Computed values

Task: estimate the r²SCAN result for LiCdPTe4 (space group I-4) (-2.4% [110] uniaxial strain) (remark: without LO-TO splitting).
Answer: highest-frequency Γ mode without LO–TO splitting 354 cm⁻¹

Task: estimate the PET-OMat-S (machine-learned potential) result for CoAuSn4 (space group P4/mmm) (remark: without LO-TO splitting).
Answer: highest-frequency Γ mode without LO–TO splitting 162 cm⁻¹

Q: What does GGA-PBEsol give for Ca3CoO6 (space group C2/m) (remark: without LO-TO splitting)?
A: The highest-frequency Γ mode without LO–TO splitting is 680 cm⁻¹.

Q: What does N12 give for TiVPd2Si4 (space group P4/mmm) (remark: without LO-TO splitting)?
A: The highest-frequency Γ mode without LO–TO splitting is 346 cm⁻¹.